DFT results

When a freestanding HfO2 membrane with (100) faces and 6 cation layers, derived from the polar oIII polymorph (Pca2_1) (polar direction c, strained +1.5% along both in-plane directions, no surface passivation) is calculated with HSE06 on r2SCAN+rVV10 geometries (remark: not checked against measurements; it may have no barrier to the lower form; only metastable), the surface energy (mean of both faces, relative to the equally strained crystal) is 1.5 J/m², the energy relative to the bulk monoclinic (P21/c) phase without strain is 502.4 meV per cation and the magnitude of the difference between its faces' vacuum levels is 0.00 eV. When a free-standing (111) film of 5 cation layers cut from monoclinic (P21/c) ZrO2 (with 1 × (3 O replaced by 2 N) on each face per 49 Å² cell) is calculated with LDA on r2SCAN+rVV10 geometries (remark: not checked against measurements), the surface energy (mean of both faces, relative to the crystal and free NH3 and H2O at 0 K) is 3.2 J/m², the energy relative to the bulk monoclinic (P21/c) phase and free NH3 and H2O at 0 K is 977.9 meV per cation, the energy change from the bare film (per 3 O replaced by 2 N, taking up NH3 and giving off H2O, negative if favorable) is 5.094 eV and the magnitude of the difference between its faces' vacuum levels is 0.00 eV. We ran PBEsol on r2SCAN+rVV10 geometries on a free-standing (100) film of 6 cation layers cut from θ (C2/m) Al2O3 (indexed on a 11.8 × 2.9 × 5.6 Å cell, 2×1 cell, with 3 H2O taken up on each face per 33 Å² cell) (remark: the same calculation in r2SCAN+rVV10 missed its lab check) and found that its surface energy (mean of both faces, relative to the crystal and free H2O at 0 K) is -0.4 J/m² and its energy change from the bare film (per H2O taken up, negative if favorable) is -0.779 eV. When a freestanding Hf0.5Zr0.5O2 membrane with (011) faces and 8 cation layers, derived from the polar oIII polymorph (Pca2_1) (polar axis c, Hf and Zr in alternate planes, with 1 × (O replaced by N on the positive face and H⁺ added on the negative face) per 37 Å² cell) is calculated with LDA on r2SCAN+rVV10 geometries (remark: not checked against measurements), the surface energy (mean of both faces, relative to the crystal and free NH3 and H2O at 0 K) is 2.0 J/m², the energy relative to the bulk monoclinic (P21/c) phase and free NH3 and H2O at 0 K is 613.8 meV per cation and the energy of the crystal that it was cut from relative to the bulk monoclinic (P21/c) phase is 43.3 meV per cation. When the (1 1 -2 10) surface of Co in P63/mmc (unreconstructed, vicinal to (0001)) is calculated with r2SCAN+rVV10 on rescaled PBEsol geometries (remark: not checked against measurements), the surface energy is 2.9 J/m². When a freestanding rutile-type TiO2 (P42/mnm) nanosheet with (100) faces and a thickness of 3 cation layers (adsorbate-free) is calculated with r2SCAN on r2SCAN+rVV10 geometries (remark: not checked against measurements), the surface energy (mean of both faces) is 1.0 J/m² and the magnitude of the difference between its faces' vacuum levels is 0.00 eV. When the (153) face of Co1 Si2 (fluorite-type, no reconstruction, stoichiometric stepped surface with (111) terraces ending in a full Si-Co-Si layer, edge termination ranked second in stability by PBEsol at the midpoint of the chemical potential range, minimum coordination number 5 (on Si)) is calculated with LDA on rescaled PBEsol geometries (remark: not checked against measurements), the surface energy is 2.4 J/m². When the crystal surface cut parallel to the (6 5 -1) plane of Al1 Ru1 in Pm-3m, no. 221 (unreconstructed (110) vicinal) is calculated with LDA on rescaled PBEsol geometries (remark: not checked against measurements), the surface energy is 2.8 J/m².